TlAuSe (Imma); r2SCAN+rVV10; interband ε2 (3 eV): 15; interband ε2 (5 eV): 7.6
orthorhombic intermetallic Sr2Pt5Cu5 (No. 47); r²SCAN; interband ε2 (0.5 eV): 17; interband ε2 (0.75 eV): 13; interband ε2 (1 eV): 20; interband ε2 (1.25 eV): 35; interband ε2 (1.5 eV): 35; interband ε2 (2 eV): 26
tetragonal intermetallic Mg2Ir3PtSn4 (No. 115); r²SCAN; interband ε2 (3 eV): 9.7; interband ε2 (5 eV): 7.3
Fe2CoNi3 (Cmmm); r²SCAN; interband ε2 (0.5 eV): 20; interband ε2 (0.75 eV): 22; interband ε2 (1 eV): 20; interband ε2 (1.25 eV): 22; interband ε2 (1.5 eV): 26; interband ε2 (2 eV): 30
monoclinic Sc4GaTeSe2 (No. 10); r²SCAN; interband ε2 (3 eV): 6.6; interband ε2 (5 eV): 8.3
cubic intermetallic Zr6Pt7Al16 (No. 225); r²SCAN; interband ε2 (3 eV): 16; interband ε2 (5 eV): 10
cubic intermetallic NiCd (No. 227); r²SCAN; interband ε2 (3 eV): 11; interband ε2 (5 eV): 5.5
orthorhombic intermetallic CaScIn (No. 62); r²SCAN; interband ε2 (0.5 eV): 11; interband ε2 (0.75 eV): 36; interband ε2 (1 eV): 40; interband ε2 (1.25 eV): 37; interband ε2 (1.5 eV): 26; interband ε2 (2 eV): 20